PBEsol run on ZnRhF6 [R-3] finished: N(E) within ~0.2 eV of E_F = 0.825 states/eV per atom, spin polarization near the Fermi level = -95.31 %, maximum local spin moment = 0.571 Bohr magnetons
PET-MAD-S 1.6+D3(BJ) (machine-learned potential) run on BeCd2Hg3Te6 [P3m1] (remark: without LO-TO splitting) finished: highest optical phonon frequency at Γ = 468 1/cm
r²SCAN run on ScInN2 [P-3m1] finished: elastic stiffness c13 = 96.91 GPa, elastic stiffness c33 = 394.9 GPa, elastic stiffness c44 = 111.8 GPa, isotropic Poisson ratio (VRH) = 0.234, aggregate compressional wave velocity V_P = 7.568 km/s, aggregate shear-wave velocity V_S = 4.457 km/s
PBEsol run on CaHfIr2Al [I-4m2] finished: N(E) within ~0.2 eV of E_F = 0.492 states/eV per atom, VRH shear modulus G = 37.52 GPa, modulus of elasticity (Hill average) = 102.7 GPa, elastic stiffness c11 = 155.9 GPa, elastic stiffness c12 = 107.4 GPa, elastic stiffness c13 = 110.8 GPa
PET-MAD-S 1.6 (machine-learned potential) run on VIr2Zn [P4/mmm] finished: E_form = -0.45 eV/atom
SCAN run on Cu3BiS4 [P-43m] finished: N(E) within ~0.2 eV of E_F = 0.595 states/eV per atom
r2SCAN+D4 run on Cd2Mg2HgZnS6 [Cm] finished: mean atomic volume = 23.3 Å3/atom
r²SCAN run on Ti2RuAgAl2 [P-6m2] finished: N(E) within ~0.2 eV of E_F = 0.582 states/eV per atom, isotropically averaged Drude plasma energy = 3.674 eV, ħω_p,ab = 3.496 eV, bare c-axis plasma frequency ω_p,c = 4.007 eV, orientationally averaged ρλ figure of merit = 14.41 10⁻¹⁶ Ω m², basal-plane ρλ = 16.53 10⁻¹⁶ Ω m²